Simulation summary

Formula  Space group  Case  Functional  Remark  Frequency up to which the spectral thermal conductivity integrates to 50% of κ_lat [THz]  Phonon mean free path ℓ at which the normalised accumulated κ is 50% [nm]
cubic diamond (C)  -  Bi_C, charge state +1, free-carrier scattering neglected, defect concentration 1 × 10²⁰ cm⁻³, T = 300 K, RTA  HSE06 (partly with r2SCAN force constants) + T-matrix and Boltzmann transport  the same calculation in r2SCAN missed its lab check on dopants that give free carriers; from a small supercell, whose images affect the defect strongly  14  120
3C-SiC  -  Gd_Si, charge state -1, free-carrier scattering neglected, defect concentration 1 × 10²⁰ cm⁻³, T = 300 K, RTA  PBEsol (partly with r2SCAN force constants) + T-matrix and Boltzmann transport  the same calculation in r2SCAN missed its lab check on dopants that give free carriers; the defect's scattering is probably a little low; from a small supercell, whose images affect the defect strongly  6.0  81
zincblende BAs  -  F_As, q = -1, S = 1/2, F relaxed off-site, no electron-phonon scattering, defect density 1e20 cm⁻³, RTA at 300 K  HSE06 (partly with r2SCAN force constants) + T-matrix and Boltzmann transport  the same calculation in r2SCAN missed its lab check on dopants that give free carriers; leaves out scattering by the defect's spin or reorientation  1.9  680
diamond-cubic Ge  -  Fᵢ, charge state -1, free-carrier scattering neglected, defect concentration 1 × 10²⁰ cm⁻³, T = 300 K, RTA  r2SCAN + T-matrix and Boltzmann transport  this method missed its lab check on dopants that give free carriers  1.3  550
w-AlN  -  Bᵢ, charge state +3, free-carrier scattering neglected, defect concentration 1 × 10²⁰ cm⁻³, T = 300 K, RTA  r2SCAN + T-matrix and Boltzmann transport  this method missed its lab check on dopants that give free carriers; the defect's scattering is probably a little low  2.8  880
bixbyite In2O3  Ia-3  Nb on In's site, C2-symmetric In site, charge +2, no free-carrier scattering, 1e20 defects/cm³, 300 K, relaxation-time approximation  PBEsol (partly with r2SCAN force constants) + T-matrix and Boltzmann transport  the same calculation in r2SCAN missed its lab check on dopants that give free carriers; the defect's scattering is probably a little low  1.4  130
ZB GaAs  -  Sb_Ga, defect charge +1, spin moment 1 μB, 1×10²⁰ defects per cm³, 300 K, BTE-RTA, phonon-electron scattering not included  r2SCAN + T-matrix and Boltzmann transport  this method missed its lab check on dopants that give free carriers; the defect's scattering is probably a little low; leaves out scattering by the defect's spin or reorientation  2.4  76
zincblende Ge₀.₅Si₀.₅  -  Ca_Ge, relaxation time approximation at 300 K, ordered supercell, defect charge -2, Ca displaced from the lattice site after relaxation, defect density 1e20 cm^-3, excluding scattering by free carriers  HSE06 (partly with r2SCAN force constants) + T-matrix and Boltzmann transport  the same calculation in r2SCAN missed its lab check on dopants that give free carriers; from a small supercell, whose images affect the defect strongly; the real, disordered material conducts heat much less well  1.1  930